DFT results

RPBE//rev-vdW-DF2 predicts that Al(N(CH3)2)3 adsorbed on Al-terminated RuAl(100) precovered with 2.5 (Cp) per nm² (1.61 nm² cell) (remark: the same calculation in rev-vdW-DF2 missed its lab check on clean surfaces) has an adsorption energy (negative if bound) of 2.29 eV and a change in adsorption energy from the clean surface (positive if weaker) of 3.44 eV. rev-vdW-DF2 gives IrCl(CO)3 on the Al/Ir-terminated (110) surface of IrAl at an initial Cl coverage of 5.9 atoms nm⁻² (1.02 nm² cell) (remark: this method missed its lab check on clean surfaces; the layer rearranges into a higher form than its reference, and a lower one may exist; an adsorbed state may be short-lived) an adsorption energy (negative if bound) of -2.17 eV. r²SCAN+rVV10//rev-vdW-DF2 gives Ir(CH2CHCH2)3 on NH-precovered Ir(111) (3.7 NH/nm²) (1.61 nm² cell) (remark: the same calculation in rev-vdW-DF2 missed its lab check on clean surfaces; the layer rearranges into a lower form than its reference; the search may have missed a lower arrangement of the layer) an adsorption energy (negative if bound) of -1.08 eV. optB88-vdW//rev-vdW-DF2 gives Si3H8 at the Si-terminated (111) surface of CoSi2 precovered by 0.7 iPr-dad per nm² (1.49 nm² cell, iPr-dad: 1,4-diisopropyl-1,4-diazabutadiene) (remark: the same calculation in rev-vdW-DF2 missed its lab check on clean surfaces) an adsorption energy (negative if bound) of -0.83 eV. rev-vdW-DF2 gives Si3H8 adsorbed on Si-terminated PtSi(011) (axes b < a < c) precovered with 4.4 PF3 per nm² (1.58 nm² cell) (remark: this method missed its lab check on clean surfaces; the layer has a lower arrangement that the search missed; the search may have missed a lower arrangement of the layer) an adsorption energy (negative if bound) of -0.51 eV and a change in adsorption energy from the clean surface (positive if weaker) of -0.03 eV. r²SCAN+rVV10//rev-vdW-DF2 gives Ni(CH2CHCH2)2(ads) on (Al,Ni)-terminated NiAl(110) with C2H5(ads) already present at 5.3 nm⁻² (0.94 nm² cell) (remark: the same calculation in rev-vdW-DF2 missed its lab check on clean surfaces; the layer has a lower arrangement that the search missed) an adsorption energy (negative if bound) of -0.61 eV. optB88-vdW//rev-vdW-DF2 predicts that SiH3CH3(ads) on (Co,Si)-terminated CoSi(100) with CH3(ads) already present at 6.8 nm⁻² (1.17 nm² cell) (remark: the same calculation in rev-vdW-DF2 missed its lab check on clean surfaces) has an adsorption energy (negative if bound) of -0.45 eV. RPBE-D3//r²SCAN+rVV10 predicts that Si2H6 adsorbed on aminated monoclinic HfO2(001), with 3.8 bridging NH2 and 3.8 bridging OH per nm² (coverage 0.95 per nm², intact) (remark: not checked against measurements; the surface is metastable, as it has a lower form) has an adsorption energy (negative if bound) of -0.48 eV. rev-vdW-DF2//r²SCAN+rVV10 predicts that atomic N on the H-terminated Ge(110) surface, with every outermost Ge atom capped by one H (coverage 0.74 per nm²) (remark: not checked against measurements; at best metastable, as a reacted form is lower in r2SCAN+rVV10; a bond of the surface opens) has an adsorption energy (negative if bound) of -3.22 eV and an adsorption energy (against half a free N2 molecule) of 1.94 eV. ωB97M-V//r²SCAN+rVV10 gives iPrOH adsorbed on fluorinated monoclinic ZrO2(-111), with 18.0 F per nm² (coverage 0.75 per nm², intact) (remark: not checked against measurements; the surface is metastable, as it has a lower form; a bond of the surface opens) an adsorption energy (negative if bound) of -1.50 eV. RPBE-D3//r²SCAN+rVV10 gives EtSH adsorbed on α-cristobalite SiO2(101) with 4.9 NH2 per nm² (coverage 0.61 per nm², intact) (remark: not checked against measurements; the surface is metastable, as it has a lower form) an adsorption energy (negative if bound) of -0.56 eV. r²SCAN+rVV10//rev-vdW-DF2 predicts that SiH3CH3 on Si-terminated tetragonal WSi2(112) with 9.6 CO nm⁻² preadsorbed (1.24 nm² cell) (remark: the same calculation in rev-vdW-DF2 missed its lab check on clean surfaces; the surface itself rearranges; the layer rearranges into a lower form than its reference; the layer has a lower arrangement that the search missed; the search may have missed a lower arrangement of the layer; may include a further rebuilding of the surface; the layer is metastable) has an adsorption energy (negative if bound) of -0.40 eV and a change in adsorption energy from the clean surface (positive if weaker) of -0.09 eV. optB88-vdW//rev-vdW-DF2 predicts that the O2 adsorbate on the Rh(211) slab with a pre-existing adlayer of 1.7 Cp rings/nm² (1.78 nm² cell) (remark: the same calculation in rev-vdW-DF2 missed its lab check on clean surfaces; it may split as it lands; the search may have missed a lower arrangement of the layer) has an adsorption energy (negative if bound) of -2.42 eV. r²SCAN+rVV10//rev-vdW-DF2 predicts that additional I adatom on Ni/Si-terminated NiSi(111) already covered with 6.0 I per nm² (1.16 nm² cell) (remark: the same calculation in rev-vdW-DF2 missed its lab check on clean surfaces; the surface itself rearranges; the layer rearranges into a higher form than its reference, and a lower one may exist) has an adsorption energy (negative if bound) of -1.59 eV and a change in adsorption energy from the clean surface (positive if weaker) of 1.33 eV. ωB97M-V//r²SCAN+rVV10 predicts that MeOH adsorbed on bare zinc-blende ZnS(110) (coverage 0.82 per nm², intact) (remark: the same calculation in r2SCAN+rVV10 missed its lab check) has an adsorption energy (negative if bound) of -1.02 eV. RPBE-D3//r²SCAN+rVV10 predicts that RuO4 on C-type (bixbyite) Y2O3(111) after fluorination to 3.1 bridging F per square nanometre (coverage 0.52 per nm², intact) (remark: not checked against measurements) has an adsorption energy (negative if bound) of -0.71 eV. r²SCAN+rVV10 gives OH on the pristine SrO-terminated (001) surface of tetragonal SrTiO3 (coverage 0.83 per nm², intact) (remark: not checked against measurements; the real surface's reconstruction is left out) an adsorption energy (negative if bound) of -1.83 eV. rev-vdW-DF2 predicts that (CH3)2NNH2 adsorbed on the Mo(110) surface at an ethylbenzene precoverage of 1.7 nm⁻² (1.75 nm² cell, PhEt: ethylbenzene) (remark: this method missed its lab check on clean surfaces; the search may have missed a lower arrangement of the layer) has an adsorption energy (negative if bound) of -1.30 eV. r²SCAN+rVV10//rev-vdW-DF2 predicts that H2 on Al-terminated θ-CuAl2(001) with 6.8 preadsorbed I atoms per nm² (1.46 nm² cell) (remark: the same calculation in rev-vdW-DF2 missed its lab check on clean surfaces) has an adsorption energy (negative if bound) of -0.05 eV and a change in adsorption energy from the clean surface (positive if weaker) of 0.00 eV. rev-vdW-DF2//r²SCAN+rVV10 predicts that TaCl5 precursor or reactant on an unpassivated β-Si3N4(0001) surface (coverage 0.67 per nm², intact) (remark: not checked against measurements; partly dissociated, with a bond stretched by over 18%; the surface is metastable, as it has a lower form) has an adsorption energy (negative if bound) of -4.09 eV. HSE06-D3//r²SCAN+rVV10 predicts that BCl3 on unterminated Si(111)-(2×2) adatom/rest-atom surface (coverage 0.65 per nm², intact) (remark: the same calculation in r2SCAN+rVV10 missed its lab check; at best metastable, as a reacted form is lower in r2SCAN+rVV10) has an adsorption energy (negative if bound) of -1.56 eV. optB88-vdW//rev-vdW-DF2 gives SiCl4 adsorption on the Ru/Si-terminated CsCl-type RuSi(110) surface bearing 6.2 Cl per nm² (0.97 nm² cell) (remark: the same calculation in rev-vdW-DF2 missed its lab check on clean surfaces) an adsorption energy (negative if bound) of -0.45 eV and a change in adsorption energy from the clean surface (positive if weaker) of 0.05 eV. rev-vdW-DF2 predicts that Al(C2H5)3 adsorbed on Al/Co-terminated CoAl(110) precovered with 4.4 C2H5 per nm² (0.91 nm² cell) (remark: this method missed its lab check on clean surfaces; an adsorbed state may be short-lived; it may split as it lands) has an adsorption energy (negative if bound) of -0.70 eV. HSE06-D3//r²SCAN+rVV10 predicts that CF4 on GaN(0001) terminated by a 3:1 mix of NH2 and NH3 on the top Ga atoms (coverage 0.95 per nm², intact) (remark: not checked against measurements; the slab has an unscreened polarization field) has an adsorption energy (negative if bound) of -0.14 eV.